Calculated properties

[r2SCAN, at 300 K with vibrations] Ca2LaSbO6 (No. 7): volume at 300 K with vibrations by r2SCAN = 13.81 Å³ per atom